The point defect Coᵢ in diamond-cubic germanium [No. 227] (most stable configuration of each charge state) was studied in HSE06 hybrid DFT, where its isotropic elastic dipole in charge state +1 with the Fermi level at the VBM (positive for lattice expansion) equals 3.7 eV. Within r2SCAN meta-GGA, Zr-doped wurtzite AlN with Zr on 6.25% of cation sites and charge-compensating vacancies on 2.08% of cation sites (fully relaxed, one Al₄₄Zr₃N₄₈ SQS, uniform switching through the layered hexagonal (P6_3/mmc) structure) (remark: not checked against measurements) is found to have a ferroelectric switching energy barrier of 170.8 meV per formula unit, a ΔE between final and initial polarization states, E_final − E_initial, with dopants kept on their original sites of 0.1 meV per formula unit and a spontaneous polarization Ps (half the switched charge along c) of 125.7 μC cm⁻². Within scalar-relativistic LDA, the Be–In pair (neutral atoms, isolated) (lowest state found, E(AB) − E(A) − E(B)) (remark: not checked against measurements) is found to have an interaction potential at an internuclear distance of 0.9 Å of 60.75 eV, an interaction potential at an internuclear distance of 1 Å of 39.43 eV, an interaction potential at an internuclear distance of 1.1 Å of 26.29 eV, an interaction potential at an internuclear distance of 1.2 Å of 17.81 eV, an interaction potential at an internuclear distance of 1.3 Å of 12.11 eV and an interaction potential at an internuclear distance of 1.4 Å of 8.161 eV. Bis(ethylcyclopentadienyl)ruthenium adsorbed on a full inhibitor layer of benzoic acid (bound by PhCOOH + NH2* → C7H5O2* + NH3; 4.3 per nm²) on amorphous Si₃N₄, surface groups: 4.3 NH₂/nm² + 4.3 NH/nm² (lateral cell area: 1.16 nm²) was studied in rev-vdW-DF2//r2SCAN+rVV10 (remark: not checked against measurements; one patch of a glass that a learned potential made; the slab has a lower form), where its adsorption energy for molecular (undissociated) adsorption, negative if favourable equals -0.64 eV. Within RPBE, a single Ru adatom on the Cu(100) surface whose outermost layer is one-quarter Ga (remark: not checked against measurements; the added element's arrangement is assumed) is found to have a lowest hopping diffusion barrier of 0.869 eV and an activation energy for adatom exchange with a surface atom of 0.415 eV. monoclinic P21/c HfO₂ doped with 18.8% Ti on the cation sites (relaxed lattice parameters and positions (zero stress), one Hf₂₆Ti₆O₆₄ SQS, no configurational averaging) was studied in DFT-LDA (remark: not checked against measurements), where its mean high-frequency relative permittivity equals 5.41. Within r2SCAN meta-GGA, wurtzite AlN co-doped with Zn (16.7% of cation sites) and Ti (16.7% of cation sites) ((0001) film, +1% epitaxial strain, one Al₃₂Zn₈Ti₈N₄₈ SQS supercell) (remark: not checked against measurements) is found to have a basal-plane static dielectric constant at fixed strain of 10.15 and a low-frequency dielectric constant for E ∥ c, clamped cell of 12.85. Within ωB97M-V/SMD//B3LYP-D4, the aqueous oxidation of the Ge-Sn bond of GeF3-SnH3 (a cluster model of GeSn) by peracetic acid (3 further explicit waters, etchant at 1 mol/L, multistep oxidation) (remark: this method missed its lab check) is found to have a Gibbs free energy barrier at 25 °C (largest rise from the reactants or any preceding minimum, including off-path minima) of 80.2 kJ mol⁻¹, a log10 of the per-bond transition state theory rate in s⁻¹ at 25 °C in 1 M etchant of -1.2 and a log10 k_Eyring (second order, per bond, k in L mol⁻¹ s⁻¹, dilute limit, 25 °C) of -1.2. A C atom (in C2H6Ga; bonded to 3 H and Ga; one of 2 alike) of the adsorbed product of the step GaMe3 → GaMe2* + Me* on pristine Ir(111) (surface coverage 0.98 nm⁻²) was studied in r2SCAN ΔSCF on r2SCAN+rVV10 geometries (remark: not checked against measurements; the product may have lower forms), where its C 1s core-level shift relative to C bonded to 3 H and Ga in gas-phase GaMe3, with the work function of the adsorbate-free surface added equals -1.37 eV, its initial-state part of the C 1s shift (relative to C bonded to 3 H and Ga in gaseous GaMe3, after adding the adsorbate-free surface's work function) equals 1.13 eV and its final-state (screening) part of the C 1s shift (relative to C bonded to 3 H and Ga in gaseous GaMe3, after adding the adsorbate-free surface's work function) equals -2.50 eV. A surface Ru atom (bonded to 2 H and 9 Ru; level with the adsorbate-free surface's top heavy atom; one of 3 alike) beside reacted Ta(NMe2)5 (turned into C10H31N5Ta (with H from the slab, with no bond to the surface)) on H-covered Ru(0001) (θ = 1 ML, fcc sites) (surface coverage 0.99 nm⁻²) was studied in r2SCAN on r2SCAN+rVV10 geometries (remark: other products may be lower), where its ground-state QTAIM charge of Ru equals 0.10 e and its Bader charge on core-ionised Ru, counting the hole's positive charge equals -0.20 e. An O atom (bonded to 1 In, 1 Ga and 1 Zn at 1.88 to 2.11 Å) in amorphous In-Ga-Zn oxide (In:Ga:Zn = 4:2:3) (defect-free, quenched sample 3) was studied in LAK on r2SCAN geometries (remark: such values missed their lab check; a learned potential made the glass; the sign means little, as η is near 1), where its nuclear quadrupole coupling constant C_Q of ¹⁷O equals 3.77 MHz. Within DLPNO-CCSD(T)/CBS//B3LYP-D4 plus ωB97M-V/SMD solvation, the cleavage of the Si–Ge bond by HF in water for the SiH(OH)₂-GeH₃ cluster model of SiGe (with 3 extra explicit water molecules and 1 M etchant, via an associative route) (remark: this method missed its lab check; the change with temperature is unreliable; ωB97M-V's barriers for Ge and SiGe are far above those from measured etch rates) is found to have a log10 of the per-bond transition state theory rate in s⁻¹ at 80 °C in 1 M etchant of 1.6. CH₃CCH₃ adsorbate on the silicon-terminated (112) face of tetragonal-phase WSi₂ was studied in RPBE//rev-vdW-DF2 (remark: the same calculation in rev-vdW-DF2 missed its lab check), where its E_f (vs. CH₄(g), H₂(g)) equals 2.86 eV. Within PBE0-D3(BJ)//ωB97X-D3(BJ), gaseous TaH2⁺ (triplet, cation of: tantalum dihydride) (remark: the singlet is spin-contaminated, so the true gap is probably about twice this) is found to have an electronic energy difference (singlet minus triplet) of 0.23 eV. Within r2SCAN+rVV10, the band of the bend of GeH bonded to Ge and two Si (2 modes per cell) at the reacting site before the step Si-H* + Hf(NMe2)4 → Si-Hf(NMe2)3* + HNMe2 on H-passivated Si₀.₅Ge₀.₅(100)-2×1 surface with one H atom per dimer atom (lateral cell size 1.2 nm²) (remark: not checked against measurements; this method's intensities are noisy on Si and Ge, and weak ones by twofold or more; one random arrangement of the alloy) is found to have an IIR per cell (E ⊥ surface) of 0.4 km/mol. Within r2SCAN on HSE06 geometries, the point defect Al_{Ti} in tetragonal strontium titanium trioxide (charge 0, spin 1/2, about C1 symmetry, nucleus: Sr with 12 O at 2.65 to 2.86 Å, 2.79 Å from the atom with the most spin, mean of 2 alike) (remark: this charge is never the stable one; some of the distortion may be the host's own) is found to have a ⁸⁷Sr quadrupolar coupling constant CQ of 6.24 MHz and a N↑ − N↓ in the atom's Voronoi cell of -0.002 electrons. A nearest-neighbor N_{O}–Hᵢ pair in baddeleyite-type hafnium(IV) oxide (charge +1, spin 1/2, on the O site with 3 Hf at a mean 2.08 Å, about C1 symmetry, nucleus: O with 4 Hf at 2.15 to 2.29 Å, 2.57 Å from the atom with the most spin) was studied in DD-PBE0 on HSE06 geometries (remark: this charge is never the stable one), where its isotropic ¹⁷O hyperfine constant A_iso equals -8.01 MHz, its anisotropic ¹⁷O hyperfine coupling constant b (A∥ = a + 2b) equals -6.47 MHz, its ¹⁷O CQ equals -0.46 MHz and its N↑ − N↓ in the atom's Voronoi cell equals 0.036 electrons. Within r2SCAN meta-GGA, CaIn [I4/mmm] (r2SCAN structure) is found to have a Fermi velocity averaged over the Fermi surface of 6.96 ×10⁵ m/s. Within HSE06 hybrid DFT, P on As's site next to a vacancy of As in zinc-blende GaAs [F-43m] (in the lowest form on its migration path) (remark: a rival form or path lies close; the same calculation in r2SCAN missed its lab check) is found to have a lowest principal value of the elastic dipole tensor for q = +1, EF = E_VBM (positive = expansive) of -12.3 eV, a P2 (principal elastic dipole components ordered P1 ≤ P2 ≤ P3, positive = expansive), q = +1, EF = E_VBM of -3.2 eV and a largest principal value of the elastic dipole tensor in charge state +1 with the Fermi level at the VBM (positive for lattice expansion) of -0.7 eV. a regular Si-Si bond with added NH near the interface of SiO2 on Si(001) (model 3) (1.6 Å deep in Si, measured from interface 1) was studied in r2SCAN meta-GGA (remark: one site in one model; a lower structure may be missing; not checked against measurements), where its NH-radical binding energy (bound if >0), q = 0 before and after binding equals 4.84 eV, its binding energy (positive if bound) relative to a free NH radical (Fermi level at the VBM of Si) equals 4.84 eV, its binding energy (positive if bound) relative to a free NH radical (Fermi level at mid-gap of Si) equals 4.84 eV and its binding energy (positive if bound) relative to a free NH radical (Fermi level at the CBM of Si) equals 4.84 eV. One CO2 molecule in amorphous-phase Si₄O₅N₂ (energetically preferred site in one glass model, centered 2.55 Å from the nearest atom of the unperturbed network, closest approach C–O at 2.62 Å, guest at rest) was studied in r2SCAN+rVV10 (remark: a learned potential made the glass; for the intact gas, which may also react with the glass), where its harmonic vibrational frequency of the guest's highest mode with the glass atoms frozen equals 2420 cm⁻¹, its rigid-host harmonic frequency ω of guest mode 2 (in descending order of frequency) equals 1360 cm⁻¹, its harmonic vibrational frequency of the guest's 3rd highest mode with the glass atoms frozen equals 630 cm⁻¹, its 4th highest harmonic frequency of the guest (host atoms fixed) equals 610 cm⁻¹, its 5th highest harmonic frequency of the guest (host atoms fixed) equals 200 cm⁻¹ and its 6th highest harmonic frequency of the guest (host atoms fixed) equals 180 cm⁻¹. Within DFT (PBEsol), the band of the O-H stretch of weakly hydrogen-bonded OH bonded to Si (the lower in wavenumber of 2 such; one mode per cell) at the reacting site after the step Hf-O-H* + ZrCl4 → Hf-O-ZrCl3* + HCl (earlier: HfCl4 binds at O-H and loses Cl as HCl, then H2O replaces the grafted group's Cl with OH, releasing HCl (three times)) on Q³ α-cristobalite SiO₂(101) surface (4.9 SiOH nm⁻²) (lateral cell size 1.6 nm²) (remark: not checked against measurements; the product may have lower forms) is found to have an IIR per cell (E ⊥ surface) of 340 km/mol. Within PBEsol on r2SCAN geometries, an extra Ru atom in amorphous Ni55W45 (relaxed from the largest voids, mean over sites) (remark: the same calculation in r2SCAN missed its lab check; a learned potential made the glass; single hops understate the barrier to diffusion) is found to have a minimum migration energy for one hop of 2.46 eV. An O atom (bonded to 2 In, 1 Ga and 1 Zn; 2.79 Å from the defect) at an O vacancy (charge 0; the missing O was bonded to 1 In and 2 Zn; nearest metals Zn at 1.9 Å, In at 1.9 Å, Zn at 2.3 Å, Ga at 2.8 Å and Ga at 3.0 Å) in InGaZnO₄ with an amorphous structure was studied in LAK on r2SCAN geometries (remark: such values missed their lab check; a learned potential made the glass), where its nuclear quadrupole coupling constant C_Q of ¹⁷O equals -1.70 MHz. Within ωB97X-D3(BJ), gaseous MoOCl(OEt)⁺ (doublet, cation of: chloro(ethoxo)oxomolybdenum) is found to have a Hirshfeld charge on Mo of 1.06 e, a charge from Hirshfeld population analysis on the lone O bound to the central Mo of -0.20 e, a Hirshfeld charge on Cl of -0.01 e, a Hirshfeld charge on the ethoxy ligand of 0.15 e, a Hirshfeld spin on Mo of 0.93 and an unpaired spin population on the terminal O of the central Mo from Hirshfeld analysis of 0.00. AlH(CH₃)Cl(a) → AlHCl(a) + CH₃(a), CoAl(110), Al/Co termination was studied in harmonic transition-state theory on optB88-vdW//rev-vdW-DF2 (remark: the same calculation in rev-vdW-DF2 missed its lab check on barriers; no saddle, as the path falls straight to the products), where its log10 of the forward rate constant in s⁻¹ at 200 °C equals 9.1, its log10 of the forward rate constant in s⁻¹ at 300 °C equals 9.7, its log10 of the forward rate constant in s⁻¹ at 400 °C equals 10.0, its log10 kb (s⁻¹ per site, unit coverages) at 300 °C equals 8.9 and its base-10 logarithm of the reactive sticking coefficient at 300 °C equals 0.0. Within r2SCAN on HSE06 geometries, a nearest-neighbor C_{O}–V_{O} pair in baddeleyite (zirconium(IV) oxide) (charge +1, spin 1/2, on the O site with 4 Zr at a mean 2.21 Å and the O site with 3 Zr at a mean 2.09 Å, about C1 symmetry, nucleus: Zr with 5 O at 2.05 to 2.18 Å and 1 C at 2.18 Å, 2.18 Å from the atom with the most spin) (remark: this charge is never the stable one; the isotropic part lacks core polarization; in a test radical the isotropic part was over 25% off the all-electron value) is found to have a ⁹¹Zr anisotropic hyperfine coupling constant b (A∥ = a + 2b) of -4.70 MHz. The initial uptake of MoCl5 after the inhibitor aniline (100 Pa; a layer with a one-molecule gap in each cell wherever it stays) on bare Co(0001) versus amorphous SiO2 with 4.1 OH per nm² (precursor at 10 Pa) was studied in transition-state theory on optB88-vdW//r2SCAN+rVV10 (no better than guessing on published processes) (remark: r2SCAN+rVV10 missed its lab check on sticking probabilities; first steps on ideal surfaces, not a film's selectivity; one patch of a glass that a learned potential made; the slab has a lower form; this approach missed its lab check on selectivity; uptake on Co(0001) may be too high; uptake on SiO2 may be too low), where its base-10 logarithm of the uptake rate on Co(0001) relative to SiO₂ at 250 °C equals 0.0, its base-10 logarithm of the uptake rate on Co(0001) relative to SiO₂ at 400 °C equals 0.4 and its base-10 logarithm of the uptake rate on Co(0001) relative to SiO₂ at 550 °C equals 1.0. The reaction [CH3O3S]* + Mo(CO)6 → [CH3O3S]Mo(CO)5* + CO at a full inhibitor layer of methanesulfonic acid (bound by MeSO3H → CH3SO3* + ½ H2; 5.9 per nm²), less one molecule per cell, on bare Mo(110) surface (supercell area 1.54 nm², p_gas = 10 Pa) was studied in transition-state theory on r2SCAN+rVV10 (remark: not checked against measurements; the reference layer relaxed to a lower form; with estimated vibrations), where its log10(net TOF / s⁻¹) at 150 °C, without competing reactions equals -11.0, its log10(net TOF / s⁻¹) at 250 °C, without competing reactions equals -9.6 and its log10(net TOF / s⁻¹) at 350 °C, without competing reactions equals -8.6. Within r2SCAN+rVV10, wurtzite GaN co-doped with Zn (12.5% of cation sites) and Mo (4.17% of cation sites) (fully relaxed, one Ga₄₀Zn₆Mo₂N₄₈ SQS, uniform switching through the layered hexagonal (P6_3/mmc) structure) (remark: not checked against measurements) is found to have a ferroelectric switching energy barrier of 365.9 meV per formula unit, a ΔE between final and initial polarization states, E_final − E_initial, with dopants kept on their original sites of 5.2 meV per formula unit and a spontaneous polarization Ps (half the switched charge along c) of 132.1 μC cm⁻². polar orthorhombic (Pca21) Hf0.5Zr0.5O2 with Ti on 9.38% of the cation sites (stress-free, one quasi-random Zr15Hf14Ti3O64 cell, single domain, axis 1 the long one and 3 along the polarization as counted from fluorite) was studied in r2SCAN meta-GGA (remark: not checked against measurements), where its piezoelectric constant e33 equals -1.95 C/m2, its piezoelectric constant e31 equals -3.33 C/m2, its piezoelectric constant e32 equals -2.26 C/m2, its piezoelectric constant e15 equals -0.59 C/m2 and its piezoelectric constant e24 equals 0.62 C/m2. The reaction Si-O + HBr → Si-Br + H-O of one molecule with one Si-O bond in porous organosilicate glass (SiCOH) with a CH3:Si ratio of 2:3 (Si₂₇C₁₈O₄₅H₅₄ model) (single typical site: bond length 1.62 Å, Si under attack with 3 O and 1 C neighbors, departing O with 2 Si neighbors and a bond angle of 141°) was studied in r2SCAN on r2SCAN+rVV10 geometries (remark: barely checked against measurements; the glass is a bond-switching model; probably about 0.2 eV too low, to judge by coupled cluster on molecules), where its ΔE‡ (relative to the separated gas molecule and glass) equals 1.28 eV and its activation energy relative to the molecule's lowest-energy state next to the bond equals 1.48 eV.